formula, space group, case, theory, result, experimental value
tetragonal ScAg₅As, P4/mmm, -, r2SCAN meta-GGA, mass per unit volume 8.111 g/cm³; average nearest-neighbor distance 2.781 angstrom; lattice parameter a 4.274 angstrom; cell length c 7.389 angstrom; average first-shell bond length around the Ag site 2.966 angstrom, -
tetragonal Na₂Zn₂AsP, P-4m2, -, SCAN0, computed smallest direct gap 1.970 eV, -
tetragonal W₃MoO₁₂, I4mm, at 12 GPa, DFT-LDA, computed smallest direct gap 0.376 eV, -
triclinic ScBiSe₃, P-1, -, HSE06 hybrid DFT, computed smallest direct gap 2.112 eV, -
NaBrF, I4/mmm, -, HSE06 hybrid DFT, E_form -1.78 eV/atom, -
monoclinic BaBiF₆, C2/m, constrained to the CaBiF₆ lattice, r2SCAN+D4, density of states within about 0.2 eV of the Fermi energy 0.533 states/eV per atom, -
monoclinic Hf₂CoSi₂, C2/m, -, DFT (PBEsol), average volume per atom 15.3 Å3/atom, -
orthorhombic Sr₄In₂Zn₆Sn₃Ge₅, Fmm2, -1.5% (001) biaxial strain, HSE06 hybrid DFT, energy difference ΔE with respect to the unstrained lattice 3.939 meV/atom; mean biaxial stress (tension positive) -1.873 GPa, -
monoclinic C₃H₃BrN₂O₃, P2₁/m, -0.5% (001) biaxial strain, rVV10, CBM effective mass 4.06 m₀, -
rhombohedral Ca₂Co₃Au, R-3m, -, DFT (PBEsol), min. optical phonon freq. at Γ (imag. as negative) 117.5 1/cm, -
cubic AlCo₃, Pm-3m, +1.5% (001) biaxial strain, SCAN, density of states within about 0.2 eV of the Fermi energy 0.417 states/eV per atom; average v_F 3.241 10⁵ m/s; spin polarization P close to the Fermi level -18.81 %; largest single-site spin moment (m_max) 1.535 μ_B; energy difference ΔE with respect to the unstrained lattice 2.718 meV/atom; mean biaxial stress (tension positive) 2.431 GPa, -
RuNiAl2, P4/mmm, -, SCAN, density of states within about 0.2 eV of the Fermi energy 0.334 states/eV per atom; average v_F 5.485 10⁵ m/s, -
cubic lithium hexahydridoplatinate(IV) (Li₂PtH₆), Fm-3m, -, DFT-LDA, computed bandgap 2.37 eV, -
orthorhombic Sc₃SiS₂, Immm, +1% (001) biaxial strain, HSE06 hybrid DFT, density of states within about 0.2 eV of the Fermi energy 0.235 states/eV per atom; energy difference ΔE with respect to the unstrained lattice 2.244 meV/atom; mean biaxial stress (tension positive) 1.962 GPa, -
cubic FeNi, Pm-3m, constrained to the FePd lattice, WC, net magnetization 1.86 μB/atom, "unstrained Fe0.5Ni0.5 (alloy, Fm-3m): saturation moment per atom = 1.56 μB (single crystal, 300 K, disordered, volume magnetization)"
orthorhombic carbon disulphide (CS₂), Pbcn, -, HSE06+D3, computed smallest direct gap 4.102 eV; reciprocal of the direction-averaged inverse hole effective mass 1.365 m₀, -